- trigonal BaCd2Sb2 (space group P-3m1): r2SCAN+rVV10 modulus of rigidity (G) 19 GPa, Young's modulus 50 GPa